DFT results

We ran DFT-HSE06 on KNaTl2I4 (P2/m) (+3% uniaxial strain along [100], other dimensions held) and found that its theoretical lowest direct bandgap is 3.577 eV.
We ran MS-B86bl on ScCsSSe (R3m) and found that its theoretical lowest direct bandgap is 2.531 eV.
When AuPS2 (Pm) (+2% biaxial strain parallel to (100), zero out-of-plane strain) is calculated with HSE06+D3, the theoretical lowest direct bandgap is 1.576 eV, the E_strain is 7.676 meV/atom and the average in-plane stress (tensile positive) is 2.418 GPa.
We ran DFT-HSE06 on LaYMo2N6 (Amm2) and found that its theoretical lowest direct bandgap is 2.010 eV.
When CdPb4S3Se2 (I4mm) is calculated with AM05, the theoretical lowest direct bandgap is 0.595 eV.
We ran HISS on GaIn3P3As (Cm) and found that its theoretical lowest direct bandgap is 1.591 eV.
We ran TASK on CaZrN2 (R-3m) (+1% biaxial strain in the (0001) plane, other dimensions held) and found that its theoretical lowest direct bandgap is 2.030 eV.
We ran r2SCAN50 on SnSr2I6 (C2/m) (-1.5% (001) biaxial strain) and found that its theoretical lowest direct bandgap is 5.361 eV.